| crystal | space group | case | functional | formation energy [eV per atom] | experiment |
|---|---|---|---|---|---|
| RaBaPbTeO6 | No. 11 | - | HSE | -1.88 | - |
| Cs2V2O5 | C2/m | - | r²SCAN | -2.48 | - |
| Ti3Fe3CoAl | No. 160 | - | r²SCAN | -0.34 | - |
| AgNbF6 | R-3 | - | r²SCAN+U | -2.87 | - |
| NaBiCl4 | No. 88 | - | r²SCAN+rVV10 | -1.49 | - |
| LaTaON2 | No. 33 | - | GGA-PBE | -1.96 | - |
| LiMnGe | P21/m | - | r²SCAN | -0.26 | - |
| AgRuF6 | R-3 | - | r²SCAN | -1.85 | - |
| TiP | No. 194 | - | r²SCAN | -1.31 | formation enthalpy = -283 kJ/mol, or -1.47 eV/atom (hexagonal, 298 K) |
| Hf4Ir7Si6 | No. 229 | - | r²SCAN | -1.04 | - |
| ordered Ba0.5Sr0.5I2 | No. 14 | - | HSEsol | -1.95 | - |
| CaC2O4 | No. 136 | - | r²SCAN+rVV10 | -1.92 | CaC2O4 (phase not stated): formation enthalpy = -1360.6 kJ/mol (single crystal, 298 K) |
| Y(OH)F2·H2O | No. 62 | - | r²SCAN+rVV10 | -2.53 | - |
| MnBr2 | P-3m1 | - | r²SCAN+U+rVV10 | -1.23 | MnBr2 (hexagonal, P-3m1): formation enthalpy = -1.33 eV/atom (298 K) |
| LiNiCr(BO3)2 | No. 146 | - | r²SCAN+U | -2.21 | - |
| NaTlS2 | No. 194 | - | r²SCAN | -0.65 | - |
| LaScSe3 | No. 62 | - | r²SCAN | -2.18 | - |
| Cs2Ag2Te2Cl | No. 139 | - | r²SCAN | -1.00 | - |
| PbAuF8 | No. 12 | - | GGA-PBE | -1.32 | - |
| U5ON3 | No. 156 | - | r²SCAN | -1.56 | - |
| K3TbSe3 | R3m | - | GGA-PBE | -1.31 | - |
| Ca(N3)2 | No. 70 | - | r²SCAN+rVV10 | -0.26 | formation enthalpy = 3.5 kcal/mol (298 K) |
| CaNi3O6 | No. 63 | - | r²SCAN+rVV10 | -1.55 | - |
| Ti2CuAlB6 | No. 47 | spin-restricted | r²SCAN | -0.59 | - |
| AgPO3 | No. 76 | - | GGA-PBE | -1.51 | - |
| VO | No. 166 | - | r²SCAN+U | -2.09 | VO (face-centred cubic, NaCl type, Fm-3m): formation enthalpy = -432 kJ/mol (298 K) |
| SrMnSbAs | No. 44 | - | r²SCAN+rVV10 | -0.89 | - |
| PoTe2 | No. 164 | - | vdW-DF-cx | -0.01 | - |
| Cu2Zn2Al4Te9 | No. 1 | - | r²SCAN+rVV10 | -0.47 | - |
| LiFe2Co4Al | P4/mmm | - | r²SCAN | -0.10 | - |
| TlBaBiF6 | No. 174 | - | HSEsol | -2.83 | - |
| RhSn2 | No. 140 | - | r²SCAN | -0.36 | - |